First-principles data

GaZr2 in P6_3/mmc, No. 194
functional: r2SCAN meta-GGA
shortest Zr–Ga distance: 2.81 Å
shortest Zr–Zr bond length: 2.93 Å

Ni15CoGe4 in P4/mmm, No. 123
functional: r2SCAN meta-GGA
shortest Co–Ni distance: 2.47 Å
shortest Ni–Ni bond length: 2.47 Å
shortest Ni–Ge distance: 2.49 Å

Na4Bi3InTe8 in R-3m
functional: r²SCAN+rVV10
shortest In–Te distance: 3.03 Å
shortest Bi–Te distance: 3.13 Å
shortest Na–Te distance: 3.20 Å

LuAgSi in P-62m
functional: r2SCAN meta-GGA
shortest Ag–Si distance: 2.63 Å
shortest Lu–Si distance: 2.89 Å

Zr3CoIr2Al3 in P-62m
functional: r2SCAN meta-GGA
shortest Co–Al distance: 2.46 Å
shortest Ir–Al distance: 2.72 Å
shortest Zr–Ir distance: 2.77 Å

GaRhLaCa in Amm2, No. 38
functional: r2SCAN meta-GGA
shortest Rh–Ga distance: 2.60 Å
shortest La–Rh distance: 2.97 Å
shortest Ca–Ga distance: 3.05 Å

PaMnP2N6 in C2/c, No. 15
functional: r2SCAN meta-GGA
shortest P–N distance: 1.61 Å
shortest Mn–N distance: 1.96 Å
shortest Pa–N distance: 2.17 Å

RhMgY4 in F-43m, No. 216
functional: r2SCAN meta-GGA
shortest Y–Rh distance: 2.83 Å
shortest Mg–Mg bond length: 3.08 Å
shortest Y–Mg distance: 3.34 Å

Al4GaZn in P2_1/m, No. 11
functional: r2SCAN meta-GGA
shortest Al–Al bond length: 2.79 Å
shortest Zn–Al distance: 2.79 Å
shortest Ga–Al distance: 2.81 Å

Mg3Ag2Au in P-3m1
functional: r2SCAN meta-GGA
shortest Mg–Ag distance: 2.81 Å
shortest Mg–Au distance: 2.83 Å

Ba2GeSi in P21/m
functional: r2SCAN meta-GGA
shortest Ge–Si distance: 2.57 Å
shortest Ba–Si distance: 3.42 Å

IrSe2 in P-1, No. 2
functional: r²SCAN+rVV10
shortest Ir–Se distance: 2.44 Å